Computed values

With transition-state theory on optB88-vdW//r2SCAN+rVV10, we obtain for the reaction [C5H6O2]H* + AlMe2(OiPr) → [C5H6O2]AlMe(OiPr)* + CH4 (AlMe2(OiPr) = isopropoxodimethylaluminium) at a full inhibitor layer of acetylacetone (enol) (bound by Hacac → C5H7O2* + ½ H2; 2.5 per nm²) on clean Ru(0001) (supercell area 1.57 nm², p_gas = 10 Pa) (remark: not checked against measurements; with estimated vibrations) a log10 of the net turnover frequency in s⁻¹ at 150 °C, neglecting competing reactions of -2.4, a log10 of the net turnover frequency in s⁻¹ at 250 °C, neglecting competing reactions of -0.4 and a log10 of the net turnover frequency in s⁻¹ at 350 °C, neglecting competing reactions of -0.7.